Computed values

Within RPBE//rev-vdW-DF2, Ru(acac)3* → Ru(acac)2* + acac* on O-precovered Ru(10-15) (5.9 O/nm²) (1.69 nm² cell, acac: acetylacetonate) (remark: the layer rearranges into a higher form than its reference, and a lower one may exist; the search may have missed a lower arrangement of the layer) is found to have an energy of the activated complex relative to the reactant in the gas phase of 2.06 eV.